First-principles data

| formula | space group | case | functional | remark | result |
|---|---|---|---|---|---|
| Na₄NpO₅ | I4/m, tetragonal | - | r2SCAN | doubtful | shear modulus (Hill average) 39.64 GPa; Young's modulus (Hill average) 96.34 GPa; elastic constant C11 72.84 GPa; elastic constant C12 30.90 GPa; elastic constant C13 40.99 GPa; elastic constant C33 183.4 GPa |
| Sc₈Pt₄Cu₂ZnCd | P2/m, monoclinic | - | r2SCAN | - | mean distance from Zn to its 8 nearest neighbours 2.870 Å; mean distance from Cd to its 8 nearest neighbours 2.929 Å |
| MgSiO3 post-perovskite | Cmcm | (110) surface, 7.7 Å film | HSE06 | - | surface energy 1.67 J/m2 |
| HfCu₂Al | P6₃/mmc, hexagonal | (10-10) surface, 7.2 Å film | PET-OMat-S (machine-learned potential) | - | surface energy 2.11 J/m2 |